According to DFT-LDA, Nb3SeTe8 (space group C2/m, #12) has a theoretical bandgap energy of 0.00 eV. According to SevenNet-l3i5+D3(BJ) (machine-learned potential), BaSrCa2Ge2 (space group Pmn2_1, #31) has a B_0 of 37 GPa. According to DFT (PBEsol), Ti3Os (space group Immm, #71) has a ΔE_f of -0.41 eV atom⁻¹. At the DFT (PBEsol) level, Ba2AgP (space group R3m, #160) (remark: without LO-TO splitting) shows a highest phonon wavenumber at q = 0 (without LO–TO splitting) of 201 cm⁻¹. According to r2SCAN+rVV10+SOC, TaRe3 (space group P4/nmm) has a cell volume per atom of 15.4 Å³ per atom. At the r2SCAN meta-GGA level, B2AsBi (space group P-4m2, #115) shows a G_VRH of 91.63 GPa, a polycrystalline Young's modulus (Hill) of 213.3 GPa, an elastic stiffness constant C11 of 241.8 GPa, an elastic stiffness constant C12 of 17.16 GPa and an elastic stiffness constant C13 of 56.10 GPa. At the vdW-DF3-opt1 level, MoWGe4 (space group Cmmm, #65) shows a ΔE_f of -0.07 eV atom⁻¹. According to DFT (PBEsol), Zr4PtZn (space group Cmmm, #65) has a B_0 of 130 GPa.